Computed values

crystal & symmetry & case & functional & remark & result \\
\hline
HfH2Te & R-3m & (0001) surface & r2SCAN+rVV10 & - & surface energy 0.16 J m⁻² \\
Rh4SnSb12 & Im-3 & - & r2SCAN, from the Fermi surface & - & mean intraband plasma frequency 2.86 eV \\
orthorhombic CaTi2SnO6 & Amm2 & - & r2SCAN & - & density ρ 4.54 g/cm3; cohesive energy of the solid 6.14 eV per atom \\
Ba3Cr2MoO9 & P63/mmc & - & r2SCAN & - & average volume per atom 13.1 A^3/atom \\
MnFeGa & P4/nmm & double counting: fixed, bands: r2scan, kelvin: 600, wavelength: 5000 & r2SCAN+DMFT at 600 K with a fixed double counting & - & band gap in the paramagnetic state (DMFT optics) 0.0 eV; R(5000 nm) from DMFT 81 %; DMFT-calculated linear absorption coefficient for 5000 nm light 23.8 per μm; DMFT optical spectral weight below 0.5 eV relative to band theory 93 %; DMFT solar absorptance of a flat surface 42.6 %; visible light transmittance of a 10 nm metal film (DMFT) 23 % \\
orthorhombic Si2(CN2)N2 & Pba2 & - & r2SCAN+rVV10 & - & bulk elastic modulus 63 GPa \\
Re4As5S4 & F-43m & - & r2SCAN & - & magnetic moment per atom 0.00 μ_B/atom \\
rhombohedral Li3Sn4Se8 & R-3m & element: Sn & r2SCAN+rVV10, calibrated & - & ¹¹⁹Sn Mössbauer isomer shift 2.45 mm/s \\
trigonal Ca3Au2Bi(01-11) slab & P-3m1 & - & r2SCAN+rVV10 & - & electron work function 3.05 eV \\
BaZnB2O5 & C2 & - & r2SCAN & - & density ρ 4.27 g/cm3; E_hull (compound itself excluded from the hull) 9 meV atom⁻¹; cohesive energy of the solid 5.96 eV per atom \\
orthorhombic Rb2Au3In & Pmma & - & G0W0 from r2SCAN & - & G0W0 electron lifetime at 2 eV 7.9 fs; electron IMFP at 2 eV (G0W0) 3.6 nm; electron IMFP at 5 eV (G0W0) 1.0 nm; G0W0 hole lifetime at 2 eV 8.3 fs; hot-hole inelastic mean free path λ_h at 2 eV from one-shot GW 2.8 nm \\
Ba2MgAg3Bi4 & P-4m2 & - & r2SCAN+rVV10 & - & density ρ 8.25 g/cm3; cohesive energy of the solid 3.15 eV per atom; density of states at the Fermi level 0.11 per eV per atom \\
orthorhombic ZnGeAsP & I2_12_12_1 & - & HSE06 & - & computed VBM–CBM gap 1.68 eV \\
Ti2GaC MAX phase & - & temperature: 300 & Boltzmann equation in r2SCAN & - & r2SCAN BTE mode-averaged phonon linewidth normalized by frequency at 300 K 1.01 %; coherence fraction κ_C/(κ_P + κ_C) at 300 K from r2SCAN BTE calculations 0.41 % \\
tetragonal AgCu2SbTe4 & I-42m & - & r2SCAN+rVV10 & - & magnetic moment per atom 0.00 μ_B/atom \\
monoclinic Ag2MgMnO4 & P2/m & - & r2SCAN & - & thermal-conductivity-weighted median phonon mean free path at 300 K from r2SCAN BTE calculations 44.1 nm; four-phonon contribution to the total scattering rate of heat-carrying phonons at 300 K (BTE, r2SCAN) 18.3 % \\
orthorhombic manganese gallate (MnGa2O4) & Imma & - & r2SCAN & - & density ρ 5.76 g/cm3; E_hull (compound itself excluded from the hull) 64 meV atom⁻¹; cohesive energy of the solid 4.90 eV per atom \\
hexagonal V2GaN & P6_3/mmc & - & r2SCAN & - & average volume per atom 11.7 A^3/atom \\
HfPt4Zn3 & Pmma & - & r2SCAN, harmonic & - & maximum phonon energy ħω_max (r²SCAN) 217 cm-1; minimum r2SCAN phonon frequency at cell-doubling zone-boundary points (negative if imaginary) 24 cm-1; ω_upper/ω_lower of the lowest phonon gap (r2SCAN, 1 if none) 1; one-dimensional root-mean-square displacement of zinc at 0 K from r2SCAN 0.0436 Å; Zn phonon band center from r2SCAN 151 cm-1; r²SCAN average force constant of zinc 94 N/m \\
tetragonal Sr2BeSi2O7 & P-42_1m & - & r2SCAN, of the electrons alone, at long wavelengths & - & birefringence Δn 0.024; n 1.679 \\
orthorhombic gadolinium manganite & - & - & r2SCAN & - & shear elastic modulus 73 GPa; E 191 GPa \\
monoclinic BeSnAsP & Cc & - & r2SCAN+rVV10 & - & shear elastic modulus 51 GPa; E 125 GPa \\
tetragonal Ca3Ga2O6 & I4/mmm & - & r2SCAN+rVV10 & - & bulk elastic modulus 144 GPa \\
Y2MnFeO6 & P21/c & - & Boltzmann equation in r2SCAN & without scattering by electrons or spins & ratio of largest to smallest principal lattice thermal conductivity at 300 K from the phonon Boltzmann equation at the r²SCAN level 1.30; smallest eigenvalue of the κ_L tensor at 300 K (r2SCAN-BTE) 3.62 W m⁻¹ K⁻¹; isotropic average of the lattice thermal conductivity at 300 K at the r2SCAN level 4.08 W m⁻¹ K⁻¹ \\